Computed values

## amorphous InGaZnO4 (cooled at 270 K/ps), In atom (bonded to 5 O; to 4 O without the defect; 2.85 Å from the defect) at interstitial H (charge -1; as a hydroxyl; nearest metals Ga at 2.4 Å, In at 2.5 Å, Zn at 2.5 Å, In at 2.8 Å and In at 2.8 Å)
r2SCAN meta-GGA results
remark: not checked against measurements; a learned potential made the glass; metals trap two of the electrons, and in HSE06 such forms are almost never as stable as charge +1; includes a lasting rearrangement of the glass; without the cell's charged background, about 0.2 eV higher per unit of positive charge; with the core hole its sign may differ
In 1s BE shift (initial state only) vs. mean In BE of the defect-free film: -0.16 eV
initial-state In 1s core-level binding energy shift relative to the same atom in the defect-free structure: -0.22 eV

## amorphous In-Ga-Zn oxide (In:Ga:Zn = 4:1:1), In atom (bonded to 6 O; 3.29 Å from the defect) at an O vacancy holding one H (charge -1; as H on metal; the missing O was bonded to 3 In and 1 Ga; nearest metals In at 1.6 Å, In at 1.7 Å, In at 2.5 Å, In at 3.3 Å and In at 3.4 Å)
r2SCAN meta-GGA results
remark: not checked against measurements; a learned potential made the glass; it may ionize in a larger cell; metals trap two of the electrons, and in HSE06 such forms are almost never as stable as charge +1; without the cell's charged background, about 0.2 eV higher per unit of positive charge; with the core hole its sign may differ
In 1s BE shift (initial state only) vs. mean In BE of the defect-free film: 0.03 eV
initial-state In 1s core-level binding energy shift relative to the same atom in the defect-free structure: -0.40 eV

## a-In–Ga–Zn–O with cation ratio In:Ga:Zn = 3:1:1, In atom (bonded to 6 O; to 5 O without the defect; 2.53 Å from the defect) at interstitial H (charge -1; as a hydroxyl; nearest metals Ga at 2.3 Å, In at 2.5 Å, In at 2.5 Å, In at 2.8 Å and Ga at 2.9 Å)
r2SCAN meta-GGA results
remark: not checked against measurements; a learned potential made the glass; it may ionize in a larger cell; metals trap two of the electrons, and in HSE06 such forms are almost never as stable as charge +1; includes a lasting rearrangement of the glass; without the cell's charged background, about 0.2 eV higher per unit of positive charge; with the core hole its sign may differ
In 1s BE shift (initial state only) vs. mean In BE of the defect-free film: -0.11 eV
initial-state In 1s core-level binding energy shift relative to the same atom in the defect-free structure: -0.28 eV

## In$_2$O$_3$ with an amorphous structure, In atom (bonded to 5 O and 1 H; to 6 O without the defect; 2.25 Å from the defect) at an O vacancy holding two H (charge +2; as one H on metal and a hydroxyl; the missing O was bonded to 4 In; nearest metals In at 2.0 Å, In at 2.3 Å, In at 2.4 Å, In at 3.0 Å and In at 3.7 Å)
r2SCAN meta-GGA results
remark: not checked against measurements; a learned potential made the glass; without the cell's charged background, about 0.2 eV higher per unit of positive charge; with the core hole its sign may differ
In 1s BE shift (initial state only) vs. mean In BE of the defect-free film: 0.44 eV
initial-state In 1s core-level binding energy shift relative to the same atom in the defect-free structure: 0.28 eV

## a-In–Ga–Zn–O with cation ratio In:Ga:Zn = 3:1:2, In atom (bonded to 6 O; 2.57 Å from the defect) at interstitial H (charge +1; as a hydroxyl; nearest metals Zn at 2.3 Å, Zn at 2.3 Å, Zn at 2.5 Å, In at 2.6 Å and In at 2.7 Å)
r2SCAN meta-GGA results
remark: not checked against measurements; a learned potential made the glass; without the cell's charged background, about 0.2 eV higher per unit of positive charge; with the core hole its sign may differ
In 1s BE shift (initial state only) vs. mean In BE of the defect-free film: -0.13 eV
initial-state In 1s core-level binding energy shift relative to the same atom in the defect-free structure: -0.34 eV

## a-In–Ga–Zn–O with cation ratio In:Ga:Zn = 5:1:6, In atom (with a share of the trapped electrons; neighbours O at 2.10, 2.10 and 2.13 Å; nearest metal In at 2.86 Å; 1.85 Å from the defect) at an O vacancy (charge 0; the missing O was bonded to 2 In and 2 Zn; nearest metals Zn at 1.7 Å, In at 1.8 Å, In at 2.0 Å, Zn at 2.4 Å and Zn at 3.1 Å)
r2SCAN meta-GGA results
remark: not checked against measurements; a learned potential made the glass; with the core hole its sign may differ
In 1s BE shift (initial state only) vs. mean In BE of the defect-free film: 0.56 eV
initial-state In 1s core-level binding energy shift relative to the same atom in the defect-free structure: 0.33 eV

## a-In–Ga–Zn–O with cation ratio In:Ga:Zn = 3:2:1, In atom (bonded to 6 O; 2.94 Å from the defect) at an O vacancy holding two H (charge +2; as one H on metal and a hydroxyl; the missing O was bonded to 2 In, 1 Ga and 1 Zn; nearest metals Ga at 1.9 Å, Zn at 2.4 Å, In at 2.7 Å, In at 3.0 Å and In at 3.7 Å)
r2SCAN meta-GGA results
remark: not checked against measurements; a learned potential made the glass; without the cell's charged background, about 0.2 eV higher per unit of positive charge; with the core hole its sign may differ
In 1s BE shift (initial state only) vs. mean In BE of the defect-free film: -0.01 eV
initial-state In 1s core-level binding energy shift relative to the same atom in the defect-free structure: 0.31 eV

## a-InZnO (In:Zn = 1:2), In atom (bonded to 5 O and 1 H; to 5 O without the defect; 2.20 Å from the defect) at interstitial H (charge -1; as H on metal; nearest metals Zn at 1.5 Å, In at 2.2 Å, Zn at 2.5 Å, In at 2.6 Å and Zn at 2.8 Å)
r2SCAN meta-GGA results
remark: not checked against measurements; a learned potential made the glass; usually not the lowest form at this charge; includes a lasting rearrangement of the glass; without the cell's charged background, about 0.2 eV higher per unit of positive charge; with the core hole its sign may differ
In 1s BE shift (initial state only) vs. mean In BE of the defect-free film: 0.21 eV
initial-state In 1s core-level binding energy shift relative to the same atom in the defect-free structure: -0.04 eV

## amorphous In-Ga-Zn oxide (In:Ga:Zn = 2:2:1), In atom (bonded to 6 O; 3.49 Å from the defect) at interstitial H (charge +1; as a hydroxyl; nearest metals Zn at 2.4 Å, In at 2.6 Å, In at 2.7 Å, Zn at 2.8 Å and Ga at 2.9 Å)
r2SCAN meta-GGA results
remark: not checked against measurements; a learned potential made the glass; without the cell's charged background, about 0.2 eV higher per unit of positive charge; with the core hole its sign may differ
In 1s BE shift (initial state only) vs. mean In BE of the defect-free film: 0.13 eV
initial-state In 1s core-level binding energy shift relative to the same atom in the defect-free structure: 0.21 eV

## a-In–Ga–Zn–O with cation ratio In:Ga:Zn = 2:1:2, In atom (bonded to 6 O; to 5 O without the defect; 3.41 Å from the defect) at interstitial H (charge +1; as a hydroxyl; nearest metals Ga at 2.3 Å, Ga at 2.5 Å, Zn at 2.7 Å, Ga at 3.3 Å and In at 3.3 Å)
r2SCAN meta-GGA results
remark: not checked against measurements; a learned potential made the glass; includes a lasting rearrangement of the glass; without the cell's charged background, about 0.2 eV higher per unit of positive charge; with the core hole its sign may differ
In 1s BE shift (initial state only) vs. mean In BE of the defect-free film: 0.26 eV
initial-state In 1s core-level binding energy shift relative to the same atom in the defect-free structure: -0.04 eV

## a-In–Ga–Zn–O with cation ratio In:Ga:Zn = 2:1:1, In atom (bonded to 6 O; to 5 O without the defect; 2.75 Å from the defect) at interstitial H (charge +1; as a hydroxyl; nearest metals In at 2.6 Å, In at 2.8 Å, In at 2.8 Å, In at 3.0 Å and Ga at 3.1 Å)
r2SCAN meta-GGA results
remark: not checked against measurements; a learned potential made the glass; without the cell's charged background, about 0.2 eV higher per unit of positive charge; with the core hole its sign may differ
In 1s BE shift (initial state only) vs. mean In BE of the defect-free film: 0.54 eV
initial-state In 1s core-level binding energy shift relative to the same atom in the defect-free structure: 0.25 eV

## a-In–Ga–Zn–O with cation ratio In:Ga:Zn = 5:1:3, In atom (bonded to 4 O; to 6 O without the defect; 2.77 Å from the defect) at an O vacancy (charge +2; the missing O was bonded to 3 In and 1 Zn; nearest metals Zn at 2.1 Å, In at 2.5 Å, In at 2.8 Å, In at 2.9 Å and Zn at 3.2 Å)
r2SCAN meta-GGA results
remark: not checked against measurements; a learned potential made the glass; includes a lasting rearrangement of the glass; without the cell's charged background, about 0.2 eV higher per unit of positive charge; with the core hole its sign may differ
In 1s BE shift (initial state only) vs. mean In BE of the defect-free film: -0.04 eV
initial-state In 1s core-level binding energy shift relative to the same atom in the defect-free structure: -0.09 eV

## amorphous In-Ga-Zn oxide (In:Ga:Zn = 1:3:2), In atom (bonded to 5 O; to 6 O without the defect; 2.46 Å from the defect) at an O vacancy (charge 0; the missing O was bonded to 3 In and 1 Ga; nearest metals Ga at 1.7 Å, In at 2.2 Å, In at 2.5 Å, In at 2.6 Å and Zn at 3.1 Å)
r2SCAN meta-GGA results
remark: not checked against measurements; a learned potential made the glass; with the core hole its sign may differ
In 1s BE shift (initial state only) vs. mean In BE of the defect-free film: 0.15 eV
initial-state In 1s core-level binding energy shift relative to the same atom in the defect-free structure: 0.30 eV

## a-In–Ga–Zn–O with cation ratio In:Ga:Zn = 4:2:3, In atom (with a share of the trapped electrons; neighbours O at 2.18, 2.23, 2.23, 2.24 and 2.41 Å; nearest metal Zn at 2.85 Å; 4.45 Å from the defect) at interstitial H (charge -1; as a hydroxyl; nearest metals Zn at 2.6 Å, In at 2.6 Å, In at 2.7 Å, Ga at 2.8 Å and Ga at 3.1 Å)
r2SCAN meta-GGA results
remark: not checked against measurements; a learned potential made the glass; it may ionize in a larger cell; metals trap two of the electrons, and in HSE06 such forms are almost never as stable as charge +1; without the cell's charged background, about 0.2 eV higher per unit of positive charge; with the core hole its sign may differ
In 1s BE shift (initial state only) vs. mean In BE of the defect-free film: -0.10 eV
initial-state In 1s core-level binding energy shift relative to the same atom in the defect-free structure: -0.29 eV

## a-InGaO (In:Ga = 3:1), In atom (bonded to 6 O; 3.50 Å from the defect) at an O vacancy (charge +2; the missing O was bonded to 4 In; nearest metals In at 2.4 Å, In at 2.5 Å, In at 2.6 Å, In at 3.1 Å and In at 3.2 Å)
r2SCAN meta-GGA results
remark: not checked against measurements; a learned potential made the glass; includes a lasting rearrangement of the glass; without the cell's charged background, about 0.2 eV higher per unit of positive charge; with the core hole its sign may differ
In 1s BE shift (initial state only) vs. mean In BE of the defect-free film: -0.21 eV
initial-state In 1s core-level binding energy shift relative to the same atom in the defect-free structure: 0.15 eV

## a-InZnO (In:Zn = 5:1), In atom (bonded to 6 O; 2.73 Å from the defect) at interstitial H (charge +1; as a hydroxyl; nearest metals Zn at 2.6 Å, In at 2.7 Å, Zn at 2.8 Å, In at 2.9 Å and In at 3.2 Å)
r2SCAN meta-GGA results
remark: not checked against measurements; a learned potential made the glass; without the cell's charged background, about 0.2 eV higher per unit of positive charge; with the core hole its sign may differ
In 1s BE shift (initial state only) vs. mean In BE of the defect-free film: 0.05 eV
initial-state In 1s core-level binding energy shift relative to the same atom in the defect-free structure: 0.14 eV

## a-InZnO (In:Zn = 1:1), In atom (bonded to 5 O; 2.12 Å from the defect) at an O vacancy (charge 0; the missing O was bonded to 4 In; nearest metals In at 1.9 Å, In at 2.1 Å, In at 2.2 Å, In at 2.4 Å and Zn at 3.5 Å)
r2SCAN meta-GGA results
remark: not checked against measurements; a learned potential made the glass; it may ionize in a larger cell; with the core hole its sign may differ
In 1s BE shift (initial state only) vs. mean In BE of the defect-free film: 0.32 eV
initial-state In 1s core-level binding energy shift relative to the same atom in the defect-free structure: 0.21 eV

## a-In–Ga–Zn–O with cation ratio In:Ga:Zn = 1:2:1, In atom (with a share of the trapped electrons; neighbours O at 2.11, 2.13, 2.31 and 2.50 Å; nearest metal In at 2.92 Å; 2.64 Å from the defect) at interstitial H (charge -1; as a hydroxyl; nearest metals In at 2.5 Å, In at 2.6 Å, In at 2.6 Å, Ga at 2.9 Å and In at 3.0 Å)
r2SCAN meta-GGA results
remark: not checked against measurements; a learned potential made the glass; it may ionize in a larger cell; metals trap two of the electrons, and in HSE06 such forms are almost never as stable as charge +1; includes a lasting rearrangement of the glass; without the cell's charged background, about 0.2 eV higher per unit of positive charge; with the core hole its sign may differ
In 1s BE shift (initial state only) vs. mean In BE of the defect-free film: 0.27 eV
initial-state In 1s core-level binding energy shift relative to the same atom in the defect-free structure: 0.24 eV

## amorphous In-Ga-Zn oxide (In:Ga:Zn = 1:1:4), In atom (bonded to 6 O; 3.61 Å from the defect) at interstitial H (charge -1; as a hydroxyl; nearest metals Ga at 2.5 Å, Zn at 2.6 Å, Zn at 2.6 Å, In at 2.6 Å and Zn at 2.7 Å)
r2SCAN meta-GGA results
remark: not checked against measurements; a learned potential made the glass; it may ionize in a larger cell; metals trap two of the electrons, and in HSE06 such forms are almost never as stable as charge +1; without the cell's charged background, about 0.2 eV higher per unit of positive charge; with the core hole its sign may differ
In 1s BE shift (initial state only) vs. mean In BE of the defect-free film: 0.20 eV
initial-state In 1s core-level binding energy shift relative to the same atom in the defect-free structure: 0.13 eV